Simulation summary

Crystal; Symmetry; System; Functional; Result
Ti4PAsBiSb; P2/m; -1.5% biaxial strain in the (001) plane; HSE06; calculated band gap 0.00 eV
CsRbLi4BiSb; Pmm2; at 2 GPa; GW (G₀W₀@HSE06); calculated band gap 1.77 eV
Ca4In; I4/m; -; GGA-PBEsol; enthalpy of formation -0.21 eV/atom
V6MoRh; Cmmm; -; r²SCAN; enthalpy of formation -0.23 eV/atom
Ag2CuSiSSe3; Cm; -; GGA-PBEsol; lowest Γ-point phonon frequency excluding acoustic modes (imaginary reported as negative) 41.24 cm⁻¹
NiAgSn8; C222; -; HISS; volume per atom 23.8 A^3/atom
Sr2YAgSe4; P2/m; at 2 GPa; r²SCAN+D3(BJ); "mean high-frequency relative permittivity 6.158; directionally averaged long-wavelength refractive index 2.481"
Hg2Zn6S5Se3; P3m1; -; PET-OMat-S (machine-learned potential); "elastic stiffness constant C44 22.61 GPa; polycrystalline Poisson's ratio ν (Hill average) 0.310; longitudinal sound velocity v_l (polycrystalline) 4.128 km/s; transverse elastic wave velocity in the polycrystal 2.167 km/s; Debye temperature from elastic constants 253.6 K"